Calculated properties

crystal & symmetry & functional & bulk over shear modulus & longitudinal sound speed [km/s] & transverse sound speed [km/s] & mean sound speed [km/s] & Debye temperature [K] & minimum lattice thermal conductivity [W/(m K)] \\
\hline
C10H18O4Sn2 & No. 2 & r2SCAN+rVV10 & 1.93 & 3.22 & 1.78 & 1.98 & 274 & 0.81 \\